4H-silicon carbide, point defect Ag_Si, 4H polytype, charge +1, spin 1, on the hexagonal site of Si, about C1 symmetry, nucleus: Si with 4 C at 1.85 to 1.89 Å, 1.85 Å from the atom with the most spin; PBEsol on HSE06 geometries (remark: the isotropic part lacks core polarization); isotropic ²⁹Si hyperfine parameter A_iso 7.24 MHz; axial spin-dipolar term b of the ²⁹Si A-tensor (A∥ = a_iso + 2b) -0.32 MHz